compound  space group  case  theory  remark  result
Ag₂SbAsSe₂  Pmn2₁, no. 31  -  r2SCAN  -  volume 27.5 Å³/atom
NbPt2  I4/mmm  (110) surface, 4.8 Å film  PBEsol  -  work function 4.79 eV
Ca₂SiO₄(001) surface  C2/c, no. 15  5.9 Å thick layer  HISS  -  computed smallest direct gap 6.184 eV
TiMg₄SiO₈  C2/m, no. 12  aluminum-on-silicon substitution, substitution level 1/4  r2SCAN  -  computed widest gap near the Fermi level 3.085 eV; computed gap between filled and empty levels 0.000 eV
NbZrSb  Pnma, no. 62  -  r2SCAN  -  lattice constant a 7.374 Å; lattice constant b 3.810 Å; lattice constant c 8.955 Å
In₃Ir₂Sc₃  -  thin (101̄0)-oriented layer, around 13 Å in thickness, indices relative to the ordered structure's axes  mBEEF  -  density of states within about 0.2 eV of the Fermi level 0.635 states/eV per atom
IrZrHf₂N  Cmcm, no. 63  -  GAM  -  density of states within about 0.2 eV of the Fermi level 0.512 states/eV per atom
Sr2SnO4  Cmce  (110) surface, 13.0 Å film  r2SCAN+D3(BJ)  -  surface energy 1.50 J/m2
NbAs₂  C2/m, no. 12  zinc-on-arsenic substitution (8-fold site), substitution level 1/24  PBEsol  -  substitution energy 2.13 eV
AlFe₂Si(110) surface  P4/mmm, no. 123  3.9 Å thick layer  MGGAC  doubtful  spin polarisation near the Fermi level -46.60 %
Ba3Sr  C2/m  (100) surface, 9.2 Å film  PBEsol  -  work function 2.43 eV
AlAu  Cmcm, no. 63  -  HSE06  -  density of states within about 0.4 eV of the Fermi level 0.214 states/eV per atom
Pt₂YMg(110) surface  P4/mmm, no. 123  7.3 Å thick layer  BLYP  -  work function 3.06 eV
AuZnPt₂  C2/c, no. 15  -  PET-OMAD-S (machine-learned potential)  -  formation energy -0.19 eV/atom
HgCd₃MgTe₅(010) surface  Cm, no. 8  9.2 Å thick layer  rMS-RPBEl  -  ionization potential 5.28 eV
V₂PdTe₆  -  iridium-on-vanadium substitution in a sheet, substitution level 1/6  HSE06  -  density of states within about 0.4 eV of the Fermi level 0.238 states/eV per atom; spin polarisation near the Fermi level -3.08 %; net spin moment of the cell 7.953 μB; largest spin moment on one atom 2.068 μB